First-principles data

r²SCAN+rVV10 gives a regular Ge-Ge bond near the interface of GeO2 on Ge(001) (model 2) (0.0 Å into the Ge from interface 1, total charge 0, reaction: Ge-Ge + H2 → Ge-H + H-Ge) (remark: one path at one site in one model; not checked against measurements) an energy of the initial state relative to the neutral site alone and H2 in the gas of 0.18 eV, an energy of the transition state relative to the neutral site alone and H2 in the gas of 2.31 eV and an energy of the final state relative to the neutral site alone and H2 in the gas of 0.73 eV.
HSE06 hybrid DFT gives the oxygen vacancy (V_O) close to the interface of ZnO(11-20) with amorphous Al2O3 (3.8 Å into the ZnO from interface 1, total charge 0, reaction: the O vacancy + H2 → 2 H on its cations) (remark: one path at one site in one model; not checked against measurements) an energy of the initial state relative to the neutral site alone and H2 in the gas of 1.86 eV, an energy of the transition state relative to the neutral site alone and H2 in the gas of 2.21 eV and an energy of the final state relative to the neutral site alone and H2 in the gas of 0.52 eV.